At the DFT-LDA level, rhombohedral potassium mercury phosphide (K₄HgP₂) (No. 166) ((11-20) biaxial strain, ε = +1%) shows an energy relative to the unstrained cell of 0.916 meV/atom and a mean in-plane stress, positive in tension of 0.438 GPa.
At the rev-vdW-DF2 level, a nanosheet of chromium bismuth sulfide (CrBiS₄) shows a net moment of 0.34 μB per atom.
According to rVV10, tetragonal Ca₂MnO₃Br (No. 129) (remark: not the ground state) has a volume of 15.7 Å³ per atom.
According to r²SCAN, orthorhombic Ti-Ru-Ni-Ga compound TiRuNi₃Ga₃ (No. 38) has an energy of formation of -0.46 eV per atom.
According to v2-sregTM, monoclinic Na₂ScBiSe₂S₂ (No. 10) ((001) biaxial strain, ε = +1%) (remark: doubtful) has a mean electron mass of 0.83 electron masses.
At the rev-vdW-DF2 level, rhombohedral C₅N₄ (No. 161) ((11-20) biaxial strain, ε = +1%) shows an onset of strong absorption (10 per μm) of 5.945 eV, a reflectance at 589 nm of 8.257 %, a refractive index at 589 nm of 1.806, an extinction coefficient at 589 nm of 0.000, a refractive index at 193 nm of 3.189 and an extinction coefficient at 193 nm of 0.779.
At the DFT-LDA level, orthorhombic ruthenium iridium oxide (RuIr₃O₈) (No. 71) shows a density of states within about 0.4 eV of the Fermi level of 0.482 states/eV per atom.
At the GGA-PBEsol level, hexagonal Ru-Al compound RuAl₃ (No. 194) ((11-20) biaxial strain, ε = -2%) shows a density of states within about 0.2 eV of the Fermi level of 0.281 states/eV per atom, an energy relative to the unstrained cell of 11.62 meV/atom and a mean in-plane stress, positive in tension of -6.307 GPa.
At the TM level, tetragonal SrIr₂SiGe (No. 107) shows an energy of formation of -0.78 eV per atom.
At the PBEsol+D3(BJ) level, tetragonal LuInOSe₂ (No. 129) (remark: doubtful) shows a hole mass (harmonic mean over directions) of 0.857 m_e.
At the r²SCAN level, rhombohedral Mg₂Sn₅S₅Se₂ (No. 160) (at the lattice parameters of Mg₂Pb₅S₅Se₂) shows a mean distance to the nearest neighbour of 2.887 Å and a mean distance from the Sn site to its 6 nearest neighbours of 2.966 Å.
At the WC level, orthorhombic calcium lutetium selenide (CaLu₃Se₄) (No. 65) shows a density of states within about 0.2 eV of the Fermi level of 0.413 states/eV per atom.